[DFT (r2SCAN)] Mg2SeS (P-4m2, No. 115): calculated energy gap = 3.48 eV
[DFT (PBEsol)] Sb6S4Se2Te3, sheet: lattice parameter along the a axis = 4.021 Å, b lattice parameter = 10.63 Å, geometric thickness (center to center of the outermost atoms) = 7.117 Å
[DFT (PBEsol)] zirconium cobalt sulfide Zr2CoS4 (Cm, No. 8), (010) facet, film thickness 5.4 Å: electron affinity χ = 4.46 eV
[r2SCAN+D3(BJ)] ZrTi2SnSe8 (P2/m), sheet, 2 layers: average nearest-neighbor distance = 2.580 Å, geometric thickness (center to center of the outermost atoms) = 9.283 Å, mean interlayer distance = 6.137 Å
[optB88-vdW] Hf3Rh2PdGaAl2 (Cm, No. 8), substitutional Co on the Rh site (CoRh), 1-in-6 replacement (remark: doubtful: it includes the strain energy of another functional's geometry): substitution energy E_sub = 0.86 eV
[DFT (LDA)] KNa2SbCl6 (R3), neutral Cl interstitial, 30-atom cell, from the pure elements (remark: doubtful: it includes the strain energy of another functional's geometry): formation energy = -0.22 eV
[rev-vdW-DF2] copper molybdenum telluride Cu2MoTe4 (P-42m, No. 111): cell volume per atom = 28.0 Å^3/atom
[DFT (LDA)] Ca-Zn compound CaZn (Pm-3m, No. 221), (110) facet, film thickness 10.2 Å: calculated energy gap = 0.00 eV